## gaseous TaCl4(Me-amd)⁻, doublet, anion of: tetrachloro(N,N'-dimethylacetamidinato)tantalum
ωB97X-D3(BJ) results
shortest Ta–Cl bond length (central atom to ligand): 2.379 Å
maximum centre-to-ligand Ta–Cl distance: 2.441 Å
shortest Ta–N bond length (central atom to ligand): 2.145 Å
maximum centre-to-ligand Ta–N distance: 2.151 Å
min ∠Cl-Ta-Cl: 90 degrees
maximum Cl-Ta-Cl angle: 178 degrees